Q: What does HSE06 on r²SCAN geometries give for an O atom (bonded to 1 In, 2 Ga and 1 Zn; to 1 In and 2 Ga without the defect; 2.45 Å from the defect) at interstitial H (charge -1; as H on metal; nearest metals In at 1.8 Å, Ga at 2.1 Å, Ga at 2.6 Å, Ga at 2.8 Å and Ga at 2.8 Å) in amorphous InGaZnO<sub>4</sub> generated with a cooling rate of 3 K/ps (remark: such values missed their lab check; a learned potential made the glass; usually not the lowest form at this charge; includes a lasting rearrangement of the glass)?
A: The quadrupole coupling C_Q of ¹⁷O is 2.99 MHz.